Computed values

* reaction Sc(Me-amd)Cp2* → Sc(CH3NC(CH3)NCH2)Cp2* + H* on Al/Sc-terminated Al3Sc(111) precovered with 15.3 Al per nm², 2.03 nm² cell, Me-amd: N,N'-dimethylacetamidinate: r2SCAN+rVV10//rev-vdW-DF2 (remark: the same calculation in rev-vdW-DF2 missed its lab check on clean surfaces' barriers; the surface itself rearranges; the layer rearranges into a higher form than its reference, and a lower one may exist; the clean surface was searched harder than the layer; only an estimate, as no saddle converged) coverage-induced shift of the transition-state energy from its clean-surface value, both relative to the gas phase 0.66 eV
* H<sub>2</sub>O<sub>2</sub>* → OOH* + H* on Rh(111) precovered with 6.0 Cl/nm², 1.01 nm² cell: RPBE//rev-vdW-DF2 (remark: the clean surface's value is doubtful) coverage-induced shift of the transition-state energy from its clean-surface value, both relative to the gas phase 0.23 eV